DFT results

| crystal | symmetry | case | theory | result |
|---|---|---|---|---|
| rhombohedral GeBi₂Te₄ | R3m, rhombohedral | -1.5% biaxial strain in the (0001) plane | rVV10 | out-of-plane strain normal to (0001) 1.691 % |
| orthorhombic CdCaSSe | Pmm2, orthorhombic | - | PBE | bulk modulus K 41 GPa |